formula, system, theory, remark, result
hydroxylated wurtzite ZnO(0001) (5.6 bridging OH/nm²), "Cl atom (in Cl2HSi; bonded to Si; Cl-Si 2.11 Å) of reacted SiHCl3 (split into Cl2HSi (on O) and Cl (on Zn)), surface coverage 0.92 nm⁻²", HSE06 ΔSCF on r²SCAN+rVV10 geometries, "its lab check passed, but had no case like this; the slab has an unscreened polarization field; the slab's own field lowers the top's lines by roughly 0.2 eV against the substrate's; other products may be lower", "Cl 2p3/2 binding energy (referenced to the vacuum level of the adsorbate-free surface, calibrated to one measured line) 203.34 eV"
"pyridine/Cu(110), clean surface", "molecular adsorption, coverage 0.93 nm⁻²", r²SCAN+rVV10, -, "substrate deformation energy E_def,sub 0.15 eV; adsorbate distortion energy 0.29 eV; adsorbate-surface interaction energy E_int at the adsorbed geometry -1.84 eV; non-local van der Waals contribution to the adsorption energy -0.56 eV"